Calculated properties

r²SCAN predicts that a Ti atom occupying a Hf lattice site in Al4 Hf1 Ni2 Zn1 (I4/mmm) (1/4 substitution) has a lattice parameter a of 3.958 Å, a lattice constant c of 14.34 Å, an average of the 12 shortest interatomic distances from the doping site of 2.822 Å and a per-atom volume change ΔV/V0 of -1.128 %.
HSE predicts that the Cd2 Se3 Zn1 (112̄0) surface (P3m1) (6.3 Å thick film) has an IP of 6.22 eV.
r²SCAN gives a neutral Ge monovacancy in Ge2 Ir1 (Fm3̄m) (24-atom host supercell, Ge-rich regime) an energy of formation of 1.37 eV.
HSE predicts that NaCl-type BaPo has a lattice parameter a of 7.182 Å, a crystallographic density Dx of 6.209 g cm⁻³, an average nearest-neighbour interatomic distance of 3.591 Å and a smallest interatomic separation of 3.591 Å. Experimentally, it has a = 7.119 Å (NaCl type, 298 K) and a density of 6.3 g/cm³ (halite type).
r²SCAN predicts that a Co atom occupying a Ni lattice site (13-fold site) in N1 Ni8 (Fm3̄m) (1/32 substitution) has a near-Fermi-level density of states (DOS, window half-width ≈ 0.4 eV) of 1.168 states/eV per atom, a DOS spin polarization near EF of -55.10 %, a total magnetic moment per cell of 15.71 Bohr magnetons and a largest on-site spin moment of 1.874 Bohr magnetons.
r²SCAN gives a neutral Al monovacancy (site 1 of 2) in Al1 As3 Ga2 (R3) (vs. pure elements, 48 atoms/cell) an energy of formation of 4.32 eV.
HSE gives the Ga2 Mg1 Pt1 Sr1 (100) surface (Imm2) (6.5 Å thick film) (remark: doubtful: it includes the strain energy of another functional's geometry) a γ_surf of 0.95 J/m².
HSE predicts that Fe1 Nb1 Ti2 (Cmmm) has a calculated energy gap of 0.00 eV.